{"formula": "GaAs", "case": "P dopant on a Ga site, charge +1, spin 1/2, about C3v symmetry, nucleus: As with 4 Ga at 2.45 to 2.47 Å, 4.0 Å from the atom with the most spin, mean of 3 alike", "xc": "DD-PBE0 on HSE06 geometries", "arsenic-75 quadrupolar coupling constant CQ [MHz]": 14.2, "site spin magnetisation (Voronoi-cell integration) [electrons]": 0.008}
{"formula": "α-quartz SiO2", "sg": "P3221", "case": "As on Si's site next to F on O's site, charge +1, spin 1/2, about C1 symmetry, nucleus: As with 3 O at 1.69 to 1.72 Å, part of the defect and with the most spin", "xc": "PBEsol on HSE06 geometries", "remark": "this charge is never the stable one", "arsenic-75 quadrupolar coupling constant CQ [MHz]": -39.8, "site spin magnetisation (Voronoi-cell integration) [electrons]": 0.360}